Simulation summary

Calculations on LaTa₃W₃MoS₁₄ (#174) (NM calculation) with r²SCAN+rVV10 yield a ρ of 6.38 g/cm3 and a cohesive energy per atom of 5.89 eV atom⁻¹.